* ZnCoZrSc (P4mm): DFT (r2SCAN) K0 103 GPa
* AlGaMo6 (Pm-3): DFT (r2SCAN) K0 240 GPa